First-principles data

r²SCAN predicts that Cl on As's site in zinc-blende GaAs [F-43m] (charge 0, atom: As with 4 Ga at 2.46 to 2.79 Å, 3.8 Å from the defect) has a Bader charge of As (ground state) of -0.63 e and a change in the Bader charge of As (from the perfect crystal) of 0.04 e.